First-principles data

V12Ge3P (Pmmm) | r2SCAN | vanadium 3d density of states at the Fermi energy per eV per vanadium atom 1.47 | germanium 4s density of states at the Fermi energy per eV per germanium atom 0.014 | germanium 4p density of states at the Fermi energy per eV per germanium atom 0.16 | phosphorus 3p density of states at the Fermi energy per eV per phosphorus atom 0.094
SrBi2ZrO6 (R3) | r2SCAN (remark: elastically unstable) | stiffness coefficient c11 105 GPa | stiffness coefficient c12 97.4 GPa | stiffness coefficient c13 27.8 GPa | stiffness coefficient c33 74.9 GPa | stiffness coefficient c44 20.9 GPa | stiffness coefficient c14 3.8 GPa
SrAlSnH (P3m1) | HSE06 | computed bandgap energy 1.0 eV
SrScAu2 (Fm-3m) | r2SCAN | ε1 at 633 nm -4.1 | imaginary permittivity ε″ at 633 nm 10
nickel ultraphosphate (NiP4O11) (P2_1/c) | r²SCAN+U | number of electrons in occupied 3d states per Ni atom 8.1 | centre of gravity of the occupied Ni 3d states with respect to the top of the valence band -1.62 eV | number of electrons in occupied 3p states per P atom 1.1 | centre of gravity of the occupied P 3p states with respect to the top of the valence band -6.36 eV | number of electrons in occupied 2p states per O atom 4.9 | centre of gravity of the occupied O 2p states with respect to the top of the valence band -3.60 eV
MgZr2Zn3 (P4/mmm) | r2SCAN | distance between the nearest magnesium and zinc atoms 2.82 Å | distance between the nearest zirconium and zinc atoms 2.92 Å
K3In2I5 (C2/m) | r²SCAN+rVV10 | avg. Bader charge (K) 0.82 e | avg. Bader charge (In) 0.63 e | avg. Bader charge (I) -0.75 e
Sr2CaGa4 (Immm) | r2SCAN | ε2 at 0.5 eV excluding the intraband (Drude) term 19 | ε2 at 0.75 eV excluding the intraband (Drude) term 21 | ε2 at 1 eV excluding the intraband (Drude) term 20 | ε2 at 1.25 eV excluding the intraband (Drude) term 18 | ε2 at 1.5 eV excluding the intraband (Drude) term 19 | ε2 at 2 eV excluding the intraband (Drude) term 16